r2SCAN+rVV10 predicts that a free-standing (-101) film of 7 cation layers cut from monoclinic (P21/c) Hf0.5Zr0.5O2 (Hf and Zr in alternate planes, bare) (remark: not checked against measurements) has a mean bond length in cation layer 1 (counted from the surface, mean of both faces) of 2.037 Å, a mean bond length in cation layer 2 (counted from the surface, mean of both faces) of 2.130 Å, a mean bond length in cation layer 3 (counted from the surface, mean of both faces) of 2.154 Å and a mean bond length in cation layer 4 (counted from the surface, mean of both faces) of 2.132 Å.
r2SCAN+rVV10 gives a free-standing (-111) slab of monoclinic (P21/c) ZrO2 with 2 cation layers (surface loading of 4 H2O for every 44 Å² of each face) (remark: not checked against measurements) a mean bond length in cation layer 1 (counted from the surface, mean of both faces) of 2.150 Å.
r2SCAN+rVV10 gives a free-standing HfO2 slab (parent phase: tetragonal P42/nmc, orientation: (112), cation layers: 8) (indexed to lattice parameters 3.6, 3.6 and 5.2 Å, peroxo groups on both faces, from 3 added O per 36 Å² cell on each) (remark: not checked against measurements; it may have no barrier to the lower form; only metastable) a mean bond length in cation layer 1 (counted from the surface, mean of both faces) of 2.133 Å, a mean bond length in cation layer 2 (counted from the surface, mean of both faces) of 2.115 Å, a mean bond length in cation layer 3 (counted from the surface, mean of both faces) of 2.171 Å and a mean bond length in cation layer 4 (counted from the surface, mean of both faces) of 2.129 Å.
r2SCAN+rVV10 gives a free-standing (100) film of 3 cation layers cut from body-centred tetragonal (P42/mnm) AlN (indexed on a 5.3 × 5.3 × 3.1 Å cell, bare) (remark: not checked against measurements) a mean bond length in cation layer 1 (counted from the surface, mean of both faces) of 1.825 Å and a mean bond length in cation layer 2 (counted from the surface, mean of both faces) of 1.860 Å.
r2SCAN+rVV10 gives a (10-10)-cut slab of B4 (wurtzite, P63mc) GaN with 7 cationic layers and vacuum on both sides (before adsorption) (remark: not checked against measurements) a mean bond length in cation layer 1 (counted from the surface, mean of both faces) of 1.901 Å, a mean bond length in cation layer 2 (counted from the surface, mean of both faces) of 1.949 Å, a mean bond length in cation layer 3 (counted from the surface, mean of both faces) of 1.947 Å and a mean bond length in cation layer 4 (counted from the surface, mean of both faces) of 1.947 Å.
r2SCAN+rVV10 predicts that a freestanding (001)-oriented rutile TiO2 (P42/mnm) film 10 cation layers thick (2×2 surface supercell (84 Å²), each surface carrying 4 substitutional NH on O sites) (remark: not checked against measurements) has a mean bond length in cation layer 1 (counted from the surface, mean of both faces) of 1.857 Å, a mean bond length in cation layer 2 (counted from the surface, mean of both faces) of 1.910 Å, a mean bond length in cation layer 3 (counted from the surface, mean of both faces) of 1.957 Å, a mean bond length in cation layer 4 (counted from the surface, mean of both faces) of 1.937 Å and a mean bond length in cation layer 5 (counted from the surface, mean of both faces) of 1.947 Å.